PBEsol predicts that Cu5In [P-62m] has an e-ph resistivity at 300 K (I ∥ ab) of 4.853 μΩ-cm, a 300 K lattice-scattering resistivity along c of 3.491 μΩ-cm, a λe-ph of 0.235 and an electron mean free path (EMFP) at 300 K of 20.56 nm. r2SCAN predicts that zirconium molybdenum nitride (Zr2Mo3N5) [P-6m2] has an e-ph resistivity at 300 K (I ∥ ab) of 37.34 μΩ-cm, a 300 K lattice-scattering resistivity along c of 119.1 μΩ-cm, a λe-ph of 0.496 and an electron mean free path (EMFP) at 300 K of 3.882 nm. PBEsol predicts that Sr5Mg [P-62m] (on the lattice of Ca5Mg) (remark: doubtful) has an e-ph resistivity at 300 K (I ∥ ab) of 70.41 μΩ-cm, a 300 K lattice-scattering resistivity along c of 173.6 μΩ-cm, a λe-ph of 0.285 and an electron mean free path (EMFP) at 300 K of 9.347 nm. r2SCAN predicts that Hf2CSb [R-3m] has an e-ph resistivity at 300 K (I ∥ ab) of 24.88 μΩ-cm, a 300 K lattice-scattering resistivity along c of 96.08 μΩ-cm, a λe-ph of 0.708 and an electron mean free path (EMFP) at 300 K of 4.020 nm. PBEsol predicts that strontium copper germanide (SrCu2Ge2) [I4/mmm] has an e-ph resistivity at 300 K (I ∥ ab) of 13.71 μΩ-cm, a 300 K lattice-scattering resistivity along c of 7.686 μΩ-cm, a λe-ph of 0.322 and an electron mean free path (EMFP) at 300 K of 12.07 nm. r2SCAN gives niobium zinc gallium carbide (Nb4ZnGaC2) [P-6m2] an e-ph resistivity at 300 K (I ∥ ab) of 31.16 μΩ-cm, a 300 K lattice-scattering resistivity along c of 140.7 μΩ-cm, a λe-ph of 0.402 and an electron mean free path (EMFP) at 300 K of 5.258 nm. r2SCAN predicts that D022 MoNi3 has an e-ph resistivity at 300 K (I ∥ ab) of 14.63 μΩ-cm, a 300 K lattice-scattering resistivity along c of 60.04 μΩ-cm, a λe-ph of 0.387 and an electron mean free path (EMFP) at 300 K of 5.142 nm. PBEsol gives intermetallic Pt2Ag [P-3m1] an e-ph resistivity at 300 K (I ∥ ab) of 7.163 μΩ-cm, a 300 K lattice-scattering resistivity along c of 9.793 μΩ-cm, a λe-ph of 0.309 and an electron mean free path (EMFP) at 300 K of 9.636 nm.